formula; case; functional; remark; distance from F to the nearest host atom [Å]; coordination number of F
an extra F atom in amorphous W2N; mean over cells, at the most stable site; r2SCAN meta-GGA; "a most stable site has a host atom moved to another place, and a lower one may have been missed; a learned potential made the glass"; 2.17; 5
single F atom inserted into amorphous Ta₃₆Si₁₄N₅₀; multi-cell average, minimum-energy site; r2SCAN meta-GGA; a learned potential made the glass; 1.94; 2
an extra F atom in amorphous Ti42Si8N50; mean over cells, at the most stable site; r2SCAN meta-GGA; "a most stable site has a host atom moved to another place, and a lower one may have been missed; a learned potential made the glass"; 2.07; 3.7
an extra F atom in amorphous MoN; mean over cells, at the highest saddle of the easiest endless path; r2SCAN meta-GGA; a learned potential made the glass; 2.08; 6